DFT results

Rh2Pt8Sb (space group C2/m)
functional: r2SCAN
resistivity times mean free path along worst axis: 15.2 ×10⁻¹⁶ Ω m²
spin polarisation of current: 22 %

SrAuZn (space group C2/m)
functional: r2SCAN
resistivity times mean free path along worst axis: 26.7 ×10⁻¹⁶ Ω m²